{"compound": "single Fe atom on S-deficient freestanding monolayer 1T-ZrS2, with a closest pair of S atoms removed from the top and bottom surfaces", "method": "HSE06+rVV10 on r2SCAN+rVV10 geometries", "remark": "not checked against measurements; the empty opening is metastable; assumes that the spin changes freely", "through-plane migration barrier across the sheet from the landing site [eV]": 1.54}
{"compound": "one Sb atom on free-standing monolayer h-BN with a six-atom hole (one ring)", "method": "r2SCAN+rVV10", "remark": "not checked against measurements; the atom falls into the opening, which then holds it; leaving the opening costs more", "through-plane migration barrier across the sheet from the landing site [eV]": 0.00}
{"compound": "one Ru adatom on unsupported graphene with a double vacancy whose 4 dangling bonds are each capped by one H", "method": "RPBE on r2SCAN+rVV10 geometries", "remark": "not checked against measurements; a trap on the path costs more to leave; leaving the opening costs more", "through-plane migration barrier across the sheet from the landing site [eV]": 0.08}
{"compound": "Cu single atom + V_S(top) + V_S(bottom), same column, in free-standing 1H-NbS2 monolayer", "method": "RPBE on rev-vdW-DF2 geometries", "remark": "not checked against measurements", "through-plane migration barrier across the sheet from the landing site [eV]": 1.48}
{"compound": "one Cr atom on free-standing pristine monolayer GaS", "method": "rev-vdW-DF2 on r2SCAN+rVV10 geometries", "remark": "not checked against measurements", "through-plane migration barrier across the sheet from the landing site [eV]": 0.92, "permeation barrier across the sheet, referenced to the lowest-energy site [eV]": 1.13}
{"compound": "one Ir atom on suspended single-layer 1H-WSe2 with two adjacent Se2 double vacancies, each an empty column", "method": "HSE06+rVV10 on r2SCAN+rVV10 geometries", "remark": "not checked against measurements; the top is a crossing of two electronic states; assumes that the spin changes freely; leaving the opening costs more", "through-plane migration barrier across the sheet from the landing site [eV]": 0.11, "permeation barrier across the sheet, referenced to the lowest-energy site [eV]": 0.37}
{"compound": "one Bi atom on free-standing monolayer graphene with a single-hexagon pore of six missing atoms", "method": "r2SCAN+rVV10", "remark": "not checked against measurements; the top is a crossing of two electronic states; assumes that the spin changes freely; leaving the opening costs more", "through-plane migration barrier across the sheet from the landing site [eV]": 0.18}
{"compound": "one Cu atom on an ideal, vacancy-free GaSe ML membrane (freestanding)", "method": "r2SCAN+rVV10", "remark": "not checked against measurements; a trap on the path costs more to leave", "through-plane migration barrier across the sheet from the landing site [eV]": 0.27}
{"compound": "single Ni atom on freestanding 1T-SnS2 monolayer with one S vacancy in the top S layer", "method": "r2SCAN+rVV10", "remark": "not checked against measurements", "Ea for penetration of the sheet from above, from the landing site [eV]": 1.25, "out-of-plane diffusion barrier across the sheet from the bottom side, from the landing site [eV]": 2.03, "permeation barrier across the sheet, referenced to the lowest-energy site [eV]": 2.22}
{"compound": "Ni adatom on a free-standing h-BN monolayer with a 21.8° 5-7 grain boundary with N-N bonds", "method": "r2SCAN+rVV10", "remark": "not checked against measurements", "Ea for penetration of the sheet from above, from the landing site [eV]": 1.91, "out-of-plane diffusion barrier across the sheet from the bottom side, from the landing site [eV]": 1.91}
{"compound": "Sb (single atom) / free-standing pristine 1L 1T-HfSe2", "method": "r2SCAN+rVV10", "remark": "not checked against measurements; may not be converged", "through-plane migration barrier across the sheet from the landing site [eV]": 2.77}
{"compound": "Cs adatom on a free-standing h-BN monolayer with a 21.8° 5-7 grain boundary with B-B bonds", "method": "r2SCAN+rVV10", "remark": "not checked against measurements", "Ea for penetration of the sheet from above, from the landing site [eV]": 9.72, "out-of-plane diffusion barrier across the sheet from the bottom side, from the landing site [eV]": 9.88}